DFT results

Compound, Space group, Method, Density-of-states mass md* for holes [m0], Effective density of states in the valence band at 300 K [cm⁻³], Valence-band separation Ev1 − Ev2 [eV]
monoclinic DyPaSe₄, C2/m, r2SCAN+rVV10, 0.77, 1.7e+19, 0.68
orthorhombic Ba₃Zr₂S₇, Cmmm, r2SCAN+rVV10, 5.1, 2.9e+20, 0.14
orthorhombic SrSn₂O₃, Pcca, r2SCAN+rVV10, 2.9, 1.3e+20, 0.00
PaSbS4, C2/m, r2SCAN+rVV10, 1.7, 5.7e+19, 0.99
monoclinic Ge₂SiAs₃, C2/m, r2SCAN+rVV10, 1.2, 3.5e+19, 0.36
monoclinic Sr₂PbI₆, C2/m, r2SCAN+rVV10, 2.3, 8.7e+19, 0.32
monoclinic BaSn₂O₃, C2/m, r2SCAN+rVV10, 1.4, 4e+19, 2.33
orthorhombic Sc₂O₂BrCl, Pmm2, r2SCAN+rVV10, 3.9, 1.9e+20, 0.70